Calculations on Ni(CO)$_3$ adsorbed on the NiSi (010) facet terminated by nickel and silicon (b axis shortest, c axis longest) with rev-vdW-DF2 yield a shortest Ni-Si distance (adsorbate Ni, surface Si) of 2.28 Å, a shortest adsorbate-surface Ni-Ni bond length of 2.42 Å, a shortest C-Si distance (adsorbate C, surface Si) of 2.03 Å, a shortest C-Ni distance (adsorbate C, surface Ni) of 1.91 Å, a maximum Ni-C bond length within the adsorbate of 2.15 Å and a maximum C-O bond length within the adsorbate of 1.19 Å.
With rev-vdW-DF2, we obtain for Ni(CH3N(CH3)CHCH(CH3)O)(dmap) adsorbed on Si-terminated NiSi2(111) (dmap: 1-dimethylamino-2-propoxide) a shortest Ni-Si distance (adsorbate Ni, surface Si) of 2.20 Å, a shortest adsorbate-surface Ni-Ni bond length of 2.55 Å, a shortest O-Si distance (adsorbate O, surface Si) of 1.68 Å, a shortest N-Si distance (adsorbate N, surface Si) of 2.05 Å, a maximum C–C bond distance in the adsorbate of 1.54 Å and a maximum C-O bond length within the adsorbate of 1.46 Å.